When ZrMo2(100) grown on Sb2S3(100) is calculated with r2SCAN+rVV10, the shortest nearest-neighbor distance across the interface is 2.38 angstrom and the interface dipole barrier is -1.50 eV.
We ran r2SCAN+rVV10 on Pt3Si(11-1) grown on SrAg5(0001) and found that its separation work is 2.90 J/m², its shortest nearest-neighbor distance across the interface is 2.70 angstrom and its work function difference (Pt3Si minus SrAg5) is 1.58 eV.
When P63/mmc Nb2AlC(0001) on F-43m GaP(110) is calculated with r2SCAN+rVV10, the shortest nearest-neighbor distance across the interface is 2.49 angstrom and the interface dipole barrier is 0.267 eV.
We ran r2SCAN+rVV10 with HSE06 band edges on the Cu(100)/MgAl2O4(100) interface (remark: this method failed a lab check: a barrier's change between two metals on one substrate) and found that its n-type SBH is 2.97 eV and its p-type SBH is 4.30 eV.